First-principles data

Q: What does hybrid DFT (HSE06) give for the Ge_{Zr}–Ga_{Zr} center in baddeleyite (zirconia) (charge 0, spin 1/2, about C1 symmetry, nucleus: Zr with 7 O at 2.04 to 2.37 Å, 4.83 Å from the atom with the most spin) (remark: a lower, rearranged state exists; the isotropic part lacks core polarization)?
A: The axial hyperfine parameter b of ⁹¹Zr (defined by A∥ = a + 2b) is -0.20 MHz.

Task: estimate the DFT-LDA result for the 8-formula-unit perovskite SrHfO₃ cell containing 1 Zn and 2 Nb in place of Hf atoms (most stable configuration found, fully relaxed (zero stress), space group P-1, a ≤ b ≤ c in pseudocubic setting, single domain, clamped, 0 K) (remark: the same calculation in r2SCAN+rVV10 missed its lab check).
Answer: min. principal dielectric constant (static) 32.0, second-largest eigenvalue of the total (electronic + ionic) dielectric tensor 34.6 and highest principal value of the static permittivity tensor 41.9

Task: estimate the HSE06 ΔSCF result for a Zn atom (bonded to 3 O at 1.91 to 2.11 Å and 1 S at 2.27 Å; bonded to the added S; 1.7 Å into the amorphous InGaZnO4 from the interface) at an O vacancy with added S (charge 0; 2.6 Å into the amorphous InGaZnO4 from the interface) in a stack of amorphous Al2O3 on amorphous InGaZnO4 (remark: atoms' shifts narrowly missed their lab check; one small model of the interface).
Answer: ΔE_B(Zn 2p) relative to the same atom in the defect-free system 0.07 eV

Q: What does r2SCAN+rVV10 give for the reaction Si-H + H2 → Si-H + H2 of one molecule with one Si-H bond in amorphous hydrogenated silicon carbonitride (a-SiCN:H) containing 21 at.% hydrogen (Si₄₆N₃₂C₂₆H₂₈ model) (for cleavage of one typical Si–H bond of length 1.49 Å, Si center bound to 1 H, 2 N and 1 C, departing H bound to 1 Si) (remark: the glass is a bond-switching model; this glass's gap and easiest reactions may be those of defects)?
A: The ZPE(pre-reaction complex) − ZPE(free molecule) − ZPE(empty glass) is 0.03 eV.

Task: estimate the rev-vdW-DF2//r2SCAN+rVV10 result for the ligand transfer F* + TiCl4 → Cl* + TiFCl3, which hands Cl to a top In atom (originally bonded to 6 F; already with 2 Cl in place of as many F) on InF₃(01-12) slab (A = 1.17 nm² per surface cell) (remark: r2SCAN+rVV10 missed its lab check on barriers; a lower path may exist; no saddle was found; the ligand ends on another atom).
Answer: intrinsic activation energy (relative to the adsorbed reactant) 1.25 eV

Q: What does DFT (r2SCAN) give for an O atom (bonded to 2 In and 2 Zn at 1.96 to 2.22 Å) in amorphous oxide of In and Zn in the atomic ratio 1:1 (defect-free quenched configuration #5) (remark: such values missed their lab check; a learned potential made the glass)?
A: The ¹⁷O quadrupole coupling constant (C_Q) is 3.77 MHz and the quadrupolar asymmetry parameter η_Q is 0.79.

Q: What does PBEsol ΔSCF on r2SCAN+rVV10 geometries give for an N atom (bonded to 2 C and Hf; one of 2 alike) of intact adsorbed Hf(NMe2)4 on clean monoclinic HfO₂(001) slab (at a coverage of 0.95/nm²) (remark: its lab check passed, but had no case like this; the surface is metastable, as it has a lower form; partly dissociated, with a bond stretched by over 18%; includes a rearrangement of the slab)?
A: The N 1s core-level binding energy (CLBE, from the surface's pre-adsorption vacuum level, aligned to one measured peak) is 402.97 eV.

Q: What does ωB97M-V/SMD//B3LYP-D4 with no outer waters give for the water-solvated [Sc(C₆H₄O₂)(OH)(H₂O)₃] complex (distorted octahedral, singlet, ligand bound by 2 phenolic O; ligand, in any protonation state: catecholate)?
A: The HOMO eigenvalue is -7.400 eV, the LUMO energy (may be a diffuse state) is 0.553 eV, the implicit solvation energy is -218.5 kJ mol⁻¹ and the magnitude of the dipole moment is 16.11 D.

Q: What does r2SCAN+rVV10 give for one Ne atom interacting with a free-standing 1H-MoSe₂ monolayer containing one V_Se on its top face (at the top-side physisorption well)?
A: The guest z-position relative to the sheet's mid-plane, positive upward is 3.76 Å, the distance to the centre of the defect measured parallel to the sheet is 0.03 Å, the Bader effective charge of Ne is -0.02 e, the distance from the guest Ne to the nearest Se atom in the sheet is 3.75 Å, the displacement of the most displaced sheet atom is 0.00 Å and the total m_spin is 0.00 Bohr magnetons.

Task: estimate the ωB97X-D3(BJ) result for an intermediate of the gas-phase addition Mo((CH3)3CN)2Cl2 + BH3 → MoH(BH2NC(CH3)3)((CH3)3CN)Cl2 (singlet, with both the old and the new bonds).
Answer: B–H distance (bond broken in the reaction) 1.26 Å, bond order (Mayer) of the B–H bond broken on going from reactants to products 0.70, Mo–H distance (bond formed in the reaction) 2.10 Å, Mayer bond index of the Mo-H bond that the reaction creates 0.26, B–N distance (bond formed in the reaction) 1.58 Å and Mayer bond index of the B-N bond that the reaction creates 0.65

Q: What does hybrid DFT (HSE06) give for the Si_{Bi} defect in rhombohedral bismuth selenide (chemical potentials referenced to the elemental phases) (remark: not checked against measurements)?
A: The E_form (E_F at midgap) is 0.34 eV, the most stable charge state with the Fermi level at midgap is 1 e and the E_form at the VBM (q = +1) is -0.08 eV.

Task: estimate the rev-vdW-DF2 result for the reaction Al(dmap)(CH3)* → Al(dmap)* + CH3* on Al/Ni-terminated NiAl(110) precovered with 3.2 Al(CH3) per nm² (0.94 nm² cell, dmap: 1-dimethylamino-2-propoxide) (remark: this method missed its lab check on clean surfaces' barriers).
Answer: activation barrier relative to the adsorbed reactant 1.09 eV, E_a of the reverse step, with the products adsorbed apart as the reference 0.48 eV and transition-state destabilization relative to the clean surface, both energies referenced to the gas (positive = less stable) 0.03 eV